DFT results

Q: What does DFT (r2SCAN) give for CaRh5P2 in Immm?
A: The (ρλ)_max (worst transport axis) is 22.8 ×10⁻¹⁶ Ω m².

Task: estimate the DFT (r2SCAN) result for TiV4Mo5 in P4/mmm.
Answer: (ρλ)_max (worst transport axis) 8.80 ×10⁻¹⁶ Ω m²

Task: estimate the DFT (r2SCAN) result for Ca2Zn15In2 in R-3m.
Answer: (ρλ)_max (worst transport axis) 21.1 ×10⁻¹⁶ Ω m²

Q: What does DFT (r2SCAN) give for Ti4Zn2CN in P-3m1?
A: The (ρλ)_max (worst transport axis) is 44.5 ×10⁻¹⁶ Ω m².

Task: estimate the DFT (r2SCAN) result for Co2NiP in I-4.
Answer: (ρλ)_max (worst transport axis) 40.3 ×10⁻¹⁶ Ω m² and transport spin polarization Pt 36 %

Task: estimate the r2SCAN+rVV10 result for SrCaBi in P4/nmm.
Answer: (ρλ)_max (worst transport axis) 156 ×10⁻¹⁶ Ω m² and transport spin polarization Pt 70 %

Task: estimate the DFT (r2SCAN) result for LaPd2Al3 in Cmcm.
Answer: (ρλ)_max (worst transport axis) 22.8 ×10⁻¹⁶ Ω m²

Task: estimate the DFT (r2SCAN) result for Ba2ZnIn4Al3 in P-4m2.
Answer: (ρλ)_max (worst transport axis) 50.8 ×10⁻¹⁶ Ω m²